Calculated properties

formula	space group	system	theory	remark	result
CaLa2Ag6	P6/mmm	neutral Ag interstitial, 27-atom cell	PBEsol	-	density of states within about 0.4 eV of the Fermi energy 0.666 states/eV per atom
Ta6CoSn2	P31m	H_i[0] center, 27-atom cell	r2SCAN	-	density of states within about 0.4 eV of the Fermi energy 0.559 states/eV per atom
Nb4O5	P42/nmc	Lu substituting for Nb, 1 in 16	PBEsol	-	density of states within about 0.4 eV of the Fermi energy 0.326 states/eV per atom
HfTiIr4Zn2	P4/mmm	-	HSE12s	doubtful	density of states within about 0.4 eV of the Fermi energy 0.094 states/eV per atom
UPdGa	P-62m	Zn substituting for Pd (next to 6 Ga and 3 U), 16.7% Zn	SOGGA	-	density of states within about 0.4 eV of the Fermi energy 1.862 states/eV per atom; spin polarisation in the vicinity of the Fermi level 68.80 %; cell spin magnetic moment 13.51 Bohr magnetons; maximum local spin moment 2.145 Bohr magnetons
HfZrAsP	P-3m1	Y_Hf center, 1 in 8	MS-PBEl	-	density of states within about 0.4 eV of the Fermi energy 0.280 states/eV per atom
Ba2CoMoO6	Fm-3m	W_Mo center, 1 in 4	vdW-DF-cx	-	density of states within about 0.4 eV of the Fermi energy 0.337 states/eV per atom; spin polarisation in the vicinity of the Fermi level -89.78 %; cell spin magnetic moment 12 Bohr magnetons; maximum local spin moment 2.558 Bohr magnetons
Ta3Mo13	Amm2	Hf_Ta center (site 1 of 2), 1 in 6	vdW-DF2	-	density of states within about 0.4 eV of the Fermi energy 0.562 states/eV per atom
Ag2AuIn2Sb2	P-1	-	PBEsol	-	density of states within about 0.4 eV of the Fermi energy 0.349 states/eV per atom
Ba2Rh	P-3m1	-	r2SCAN	-	density of states within about 0.4 eV of the Fermi energy 0.612 states/eV per atom
CuMn4GaSe8	I-4m2	-	HSE06	-	density of states within about 0.4 eV of the Fermi energy 0.269 states/eV per atom; spin polarisation in the vicinity of the Fermi level 96.67 %; maximum local spin moment 4.133 Bohr magnetons
Ti8Al7Ge	Immm	close pair	HISS	-	density of states within about 0.4 eV of the Fermi energy 0.474 states/eV per atom
AgCuIn4	Cccm	Pd_Cu center, 1 in 6	HSE06	doubtful	density of states within about 0.4 eV of the Fermi energy 0.317 states/eV per atom
TiCr2Pt9	P4/mmm	Fe_Cr center, 1 in 8	r2SCAN	-	density of states within about 0.4 eV of the Fermi energy 0.830 states/eV per atom; spin polarisation in the vicinity of the Fermi level 40.27 %; cell spin magnetic moment 26.5 Bohr magnetons; maximum local spin moment 3.629 Bohr magnetons
Co2FeAl	Fm-3m	Sn substituting for Fe, 1 in 8	r2SCAN	-	density of states within about 0.4 eV of the Fermi energy 0.381 states/eV per atom; spin polarisation in the vicinity of the Fermi level 4.57 %; cell spin magnetic moment 36.12 Bohr magnetons; maximum local spin moment 2.976 Bohr magnetons
Hf3ZrFe4	P4/mmm	Os_Fe center (next to 4 Hf and 4 Zr), 1 in 16	PBEsol	-	density of states within about 0.4 eV of the Fermi energy 0.606 states/eV per atom